DFT results

Calculations on an O atom (bonded to 3 In at 2.01 to 2.20 Å) in amorphous In-Ga-O with In:Ga = 3:1 (defect-free, quenched sample 5) with HSE06 on r2SCAN geometries (remark: such values missed their lab check; a learned potential made the glass) yield a ¹⁷O quadrupole coupling constant (C_Q) of 5.01 MHz.